Simulation summary

AM05 predicts that an yttrium-on-lanthanum substitution (Y_La) in La2Cu2O5 (Pbam, orthorhombic) (1 in 8) (remark: doubtful: it includes the strain energy of another functional's geometry) has a ΔE_sub of 0.16 eV.
DFT (r2SCAN) predicts that the (11-20) surface of ZrTiB4 (P6/mmm) (6.2 Å film) has a near-Fermi-level density of states (DOS, window half-width ≈ 0.2 eV) of 0.391 states/eV per atom.
SevenNet-0+D3(BJ) (machine-learned potential) predicts that InBN2 (I-42d, tetragonal) (remark: without LO-TO splitting) has a highest Γ-point phonon frequency of 804 cm⁻¹.
r2SCAN+rVV10 gives Ba3Hf3As2P4 (P-1, triclinic) a heat of formation of -1.32 eV per atom.
DFT (r2SCAN) gives the (110) surface of TiNbVIr (F-43m) (13.1 Å film) a γ_surf of 2.54 J/m^2.
DFT (PBEsol) predicts that a (010) film of Cu2SiS3 (about 11 Å thick (on the ordered crystal's own axes)) has a cell parameter a of 3.634 Å, a b of 5.203 Å, an average nearest-neighbour interatomic distance of 2.143 Å and a thickness between the outermost atoms of 9.103 Å.
DFT (r2SCAN) predicts that the (110) surface plane of Co2Ni (I4/mmm, tetragonal) (5.2 Å film) has a WF of 4.56 eV.
DFT (PBEsol) predicts that neutral antisite calcium on the indium sublattice (Ca_In) in CaNi2In2 (I4/mmm, tetragonal) (25-atom cell) has a near-Fermi-level density of states (DOS, window half-width ≈ 0.4 eV) of 0.611 states/eV per atom.
SevenNet-0 (machine-learned potential) gives InAl2As3 (Cmc21) a mean atomic volume of 25.4 Å3/atom.
MS0 predicts that a gold-on-nickel substitution (Au_Ni) (11-fold site) in VNi (Pnma, orthorhombic) (1 in 16) has a near-Fermi-level density of states (DOS, window half-width ≈ 0.4 eV) of 0.943 states/eV per atom.
hybrid DFT (HSE06) gives a gallium-on-aluminum substitution (Ga_Al) (4-fold site) in dicalcium aluminate (Ca2Al2O5) (Fmmm, orthorhombic) (1 in 8) (remark: doubtful: it includes the strain energy of another functional's geometry) a ΔE_sub of 2.85 eV.
DFT (r2SCAN) gives a tellurium-on-titanium substitution (Te_Ti) in CaTi2O4 (Cmcm, orthorhombic) (1 in 12) a cell parameter a of 3.060 Å, a b of 9.824 Å, a c-axis lattice parameter of 10.33 Å, a mean distance between the dopant and its 6 nearest neighbours of 2.587 Å and a relative change in volume per atom of 3.804 %.